Simulation summary

| compound | symmetry | system | method | result |
|---|---|---|---|---|
| Co6HfSi6 | P6/mmm | - | SCAN | mean density of states in a window of roughly ±0.4 eV centred on E_F 0.486 states/eV per atom |
| AlC2PV4 | P-6m2 | silicon substituting for carbon (Si_C), on 1 of 8 sublattice sites | HSE | mean density of states in a window of roughly ±0.4 eV centred on E_F 0.316 states/eV per atom |
| YMnCo4 | F-43m, No. 216 | neutral yttrium-on-manganese antisite, 24 atoms per supercell | HSE | mean density of states in a window of roughly ±0.4 eV centred on E_F 0.352 states/eV per atom; spin polarization ratio near the Fermi energy -7.50 %; net spin magnetisation per cell 37.21 μB; maximum local spin moment 4.123 μB |
| CMo4N7Zr4 | Pm | neutral zirconium vacancy (VZr) (site 2 of 4), supercell size: 32 atoms | HSE | mean density of states in a window of roughly ±0.4 eV centred on E_F 0.235 states/eV per atom |